Simulation summary

silicon-I, Cd at a substitutional site (Cd(Si)), charge 0, spin 1, about C3v symmetry, nucleus: Si with 3 Si at 2.31 to 2.34 Å and 1 Cd at 2.57 Å, with the most spin, mean of 3 alike by HSE06 (remark: the ground state is unsure; the isotropic part lacks core polarization) -> smallest-magnitude principal value of the ²⁹Si hyperfine tensor -19.7 MHz, intermediate-magnitude principal value of the ²⁹Si hyperfine tensor -20.6 MHz, largest-magnitude principal component of A(²⁹Si) -73.1 MHz